First-principles data

HSE06 predicts that V_O + H + F near the a-SiO2/a-InGaZnO4 interface (model 2) (d_int = 0.5 Å (in a-InGaZnO4, from interface #2)) (remark: one site in one model; shallow levels aren't counted) has a lowest-formation-energy charge state across the whole amorphous InGaZnO4 band gap of 2 e.